Calculated properties

We ran r2SCAN ΔSCF on r2SCAN+rVV10 geometries on a Ti atom (in Cl3H5HfN3Ti; bonded to 2 N and 3 Cl, and to N of the surface) of the adsorbed product of the step Hf-N-H* + TiCl4 → Hf-N-TiCl3* + HCl (earlier: HfCl4 binds at N-H and loses Cl as HCl, then NH3 replaces the grafted group's Cl with NH2, releasing HCl (three times)) on β-Si3N4(0001) with 6.0 NH2 and 6.0 NH per nm² (coverage 0.67 per nm²) (remark: not checked against measurements; the product may have lower forms; less sure for a transition metal in a compound) and found that its Ti 2p3/2 binding-energy shift excluding final-state relaxation, relative to Ti coordinated to 4 Cl in gaseous TiCl4 is -2.99 eV. We ran r2SCAN ΔSCF on r2SCAN+rVV10 geometries on a surface Ti atom (bonded to 6 O; 1.5 Å below the adsorbate-free surface's top heavy atom; one of 2 alike) beside intact adsorbed HfBr4 on hydroxylated (001) face of anatase-phase TiO2 bearing 4.7 terminal OH groups per square nanometer (coverage 0.78 × 10¹⁴ cm⁻²) (remark: its lab check passed, but had no case like this; the real surface's full reconstruction is left out; less sure for a transition metal in a compound) and found that its initial-state part of BE(Ti 2p3/2) − BE(substrate Ti 2p3/2) is -0.57 eV.